Formula  Symmetry  Method  Result
Ba6RhAgAu  P-31c  r2SCAN  free-carrier plasma frequency 2.04 eV; RMS Fermi velocity 3.53 ×10⁵ m/s; electrical resistivity times electron MFP 44.0 ×10⁻¹⁶ Ω m²; lowest plasma frequency ω_p 2.02 eV; max. plasma freq. 2.10 eV; resistivity × MFP along the best axis 39.9 ×10⁻¹⁶ Ω m²
TiVRuSn  F-43m  r2SCAN  free-carrier plasma frequency 0.38 eV; RMS Fermi velocity 1.75 ×10⁵ m/s; electrical resistivity times electron MFP 651 ×10⁻¹⁶ Ω m²; spin polarization of the current 31 %
monoclinic Y6Sb3AsSe2  C2/m, monoclinic  r²SCAN+rVV10  free-carrier plasma frequency 3.88 eV; RMS Fermi velocity 7.39 ×10⁵ m/s; electrical resistivity times electron MFP 24.6 ×10⁻¹⁶ Ω m²; lowest plasma frequency ω_p 3.63 eV; max. plasma freq. 4.00 eV; resistivity × MFP along the best axis 23.1 ×10⁻¹⁶ Ω m²
hexagonal Ni3ZnB  P63/mmc, hexagonal  r2SCAN  free-carrier plasma frequency 4.40 eV; RMS Fermi velocity 3.72 ×10⁵ m/s; electrical resistivity times electron MFP 10.1 ×10⁻¹⁶ Ω m²; lowest plasma frequency ω_p 3.75 eV; max. plasma freq. 5.48 eV; resistivity × MFP along the best axis 7.07 ×10⁻¹⁶ Ω m²
cubic Ag3TiTe4  P-43m, cubic  r²SCAN+rVV10  free-carrier plasma frequency 1.97 eV; RMS Fermi velocity 1.99 ×10⁵ m/s; electrical resistivity times electron MFP 29.4 ×10⁻¹⁶ Ω m²
RhCuZn2  P4/mmm  r2SCAN  free-carrier plasma frequency 5.09 eV; RMS Fermi velocity 8.13 ×10⁵ m/s; electrical resistivity times electron MFP 15.9 ×10⁻¹⁶ Ω m²; lowest plasma frequency ω_p 4.70 eV; max. plasma freq. 5.80 eV; resistivity × MFP along the best axis 12.5 ×10⁻¹⁶ Ω m²
ZrTiSbAs  P-6m2  r2SCAN  free-carrier plasma frequency 2.11 eV; RMS Fermi velocity 3.09 ×10⁵ m/s; electrical resistivity times electron MFP 36.9 ×10⁻¹⁶ Ω m²; lowest plasma frequency ω_p 1.74 eV; max. plasma freq. 2.28 eV; resistivity × MFP along the best axis 32.1 ×10⁻¹⁶ Ω m²
Sr5Al5Ge  P-6m2  r2SCAN  free-carrier plasma frequency 2.50 eV; RMS Fermi velocity 4.34 ×10⁵ m/s; electrical resistivity times electron MFP 36.1 ×10⁻¹⁶ Ω m²; lowest plasma frequency ω_p 2.41 eV; max. plasma freq. 2.54 eV; resistivity × MFP along the best axis 34.1 ×10⁻¹⁶ Ω m²